DFT results

| crystal | symmetry | case | functional | remark | result | observed |
|---|---|---|---|---|---|---|
| Ga1 Ge2 Sb1 | I-42d | (110) facet, t$_{film}$ = 6.3 Å | r2SCAN | doubtful | work function Φ 4.74 eV | - |
| Au1 Cu3 In1 | C2/c | In-site Pb, substituted fraction x = 1/6 | HSE06 | doubtful: it includes the strain energy of another functional's geometry | substitution energy 0.91 eV | - |
| S4 Sn1 W1 | Cm | nanosheet, 4 ML | HSE06 | doubtful: the result may have an error that comes from the set-up or the analysis | work function Φ 6.11 eV | - |
| Sc4CdZnO8 | F-43m | - | r2SCAN+D3(BJ)-ATM | - | calculated widest gap in the density of states around E$_F$ 3.703 eV; calculated ε(lowest unoccupied) − ε(highest occupied) 3.703 eV | - |
| ordered Sn$_{0.5}$Ge$_{0.5}$Te | Cm | (010) facet, t$_{film}$ = 8.6 Å | HSE06 | - | calculated minimum vertical band gap 0.897 eV | - |
| Fe3 Ir1 Si4 Sr4 | P-4m2 | neutral vacancy on the Fe sublattice (site 1 of 3), 24-atom supercell | PBEsol | - | average DOS within approximately ±0.4 eV of the Fermi level 0.803 states/eV per atom | - |
| Nb1 S8 Ta1 W2 | P3m1 | neutral Li interstitial defect, 36-atom host supercell, chemical potentials taken from the elemental phases | optPBE-vdW | doubtful: it includes the strain energy of another functional's geometry | formation energy E$_f$ -1.00 eV | - |
| Al3 Ge1 Mn3 Si2 | Fmm2 | - | LDA | doubtful: it includes the strain energy of another functional's geometry | mixing enthalpy with respect to I4mm MnAlSi and I4mm MnAlGe 7.128 meV/atom | - |
| Hf2 La1 Na1 O6 | Imm2 | neutral F interstitial defect, 30-atom supercell | PBE0 | doubtful | calculated widest gap in the density of states around E$_F$ 3.493 eV | - |
| Pt7ZnSi2 | I4/mmm | (100) surface, 7.9 Å film | PBEsol | - | work function Φ 5.18 eV | - |
| ordered InP$_{0.2}$As$_{0.8}$ | I4/mmm | (110) facet, t$_{film}$ = 11.2 Å | HSE06 | doubtful | average DOS within approximately ±0.2 eV of the Fermi level 0.520 states/eV per atom | - |
| As2Se3 | C2/m | - | PBEsol+D3 | - | calculated band-gap energy 0.51 eV | As2Se3 (amorphous): optical gap = 1.77 eV |
| Ge1 Mo1 Ru1 | P-6m2 | (11-20) facet, t$_{film}$ = 6.3 Å | HSE06 | doubtful: it includes the strain energy of another functional's geometry | surface energy per unit area 2.44 J/m2 | - |
| Al1 C1 Nb1 Zr1 | P-6m2 | (11-20) facet, t$_{film}$ = 7.9 Å | SOGGA | - | calculated band-gap energy 0.00 eV | - |
| As2 Co1 Cu1 Lu1 | F222 | - | SevenNet-l3i5 (machine-learned potential) | - | mean atomic volume 16.3 Å³/atom | - |
| wurtzite ZnTe | P63mc | Sn substituting for Zn, 1 in 18 | PBEsol | - | substitution energy 1.53 eV | - |
| Mo$_2$GaC MAX phase | - | C-site Br, substituted fraction x = 1/8 | r2SCAN+D3(BJ)-ATM | - | substitution energy 4.05 eV | - |
| Au1 Co2 Cu2 Hf3 | Ama2 | - | PET-OMat-S (machine-learned potential) | - | formation energy per atom -0.37 eV per atom | - |
| Co | P6/mmm | (0001) facet, t$_{film}$ = 11.2 Å | HSE06 | doubtful: the run may have ended in a false, metastable or unconverged electronic or spin state | net magnetization 1.91 μB per atom | - |
| Ba1 Mg3 | P6$_3$/mmc | - | PBEsol | - | formation energy per atom 0.00 eV per atom | - |
| Al1 As2 Hf1 Zr5 | Amm2 | - | PET-OMat-S (machine-learned potential) | - | formation energy per atom -0.67 eV per atom | - |
| TiMo3S7Te | P3m1 | neutral Mo-on-S antisite (site 6 of 7), 36-atom cell | HSE06 | - | average DOS within approximately ±0.4 eV of the Fermi level 0.188 states/eV per atom; spin polarisation near the Fermi level 47.28 %; cell spin magnetic moment 3.97 μB; largest single-site spin moment (m$_{max}$) 2.145 μB | - |
| SrAu2AgZn2 | P-3m1 | - | HSE06 | doubtful | average DOS within approximately ±0.4 eV of the Fermi level 0.355 states/eV per atom | - |
| Cr5 V3 | P4/mmm | - | PET-OMat-S (machine-learned potential) | - | lowest optical-branch frequency at the BZ center (negative for an imaginary mode) 78.17 cm⁻¹ | - |